DFT results

formula; symmetry; system; functional; remark; result
Sc2In3Al3N8; Cmm2; -; PET-OMAD-S (machine-learned potential); -; bulk modulus 156 GPa
YScAlN3; Amm2; -; PBE0; -; calculated smallest direct gap 2.270 eV
TeMoO6; P4/mbm; at 5 GPa; DFT-LDA; -; calculated smallest direct gap 0.478 eV
TiSiO4; P63; fixed GeSiO4 cell; DFT (PBE); doubtful; mean distance from the Ti site to its 4 nearest neighbours 1.800 Å
CuH4CoO4; P-1; -; rVV10; without LO-TO splitting; top optical phonon 3558 cm-1
NiPS3; -; ultrathin sheet; DFT-LDA; doubtful; lowest optical phonon at the zone centre (negative if imaginary) 127.3 cm⁻¹
RbScTi2O6; I-42m; at p = 5 GPa; r2SCAN meta-GGA; -; mean electron mass 1.36 m_e
SnSe; -; ultrathin sheet; WC; -; calculated band gap 0.7 eV